## CuAgC4N6 (#12), 1 + 1 superlattice
HSE06+D3 results
average distance d_avg from Cu to the 2 nearest atoms: 1.809 Å
average distance d_avg from Ag to the 2 nearest atoms: 2.036 Å